Computed values

Compound; System; Theory; Volume of the Voronoi polyhedron around the F solute [Å3]
F in an interstitial site at the CsCl-type NiAl Σ7 (321)[-111] symmetric tilt grain boundary; lowest-energy site, one solute atom per 0.92 nm²; r2SCAN meta-GGA; 13.4